Calculated properties

| Crystal | System | Method | Remark | N-H bond distance, charge state 0 [angstrom] | ωe of the N-H stretch, charge state 0 [1/cm] | Anharmonic N-H stretch wavenumber, charge state 0 [1/cm] | Harmonic N–deuterium stretch wavenumber, q = 0 [1/cm] | Anharmonic ν(N-D), q = 0 [1/cm] |
|---|---|---|---|---|---|---|---|---|
| N_O + H near the interface of amorphous Al2O3 on amorphous InGaZn4O7 | a-InGaZn4O7 side of interface 1, d = 2.2 Å | DFT-r2SCAN | one site in one model; this method missed its lab check | 1.021 | 3402 | 3243 | 2485 | 2400 |